Simulation summary

Compound; Case; Theory; Remark; Mean hop length along the easiest endless path [Å]
single O atom inserted into amorphous Ta50N32O18; mean of the model structures; r2SCAN on a learned potential's geometries; "the chain of hops may not join up in DFT; exchange with the host's own atoms wasn't searched, and may be easier; a learned potential made the glass"; 1.4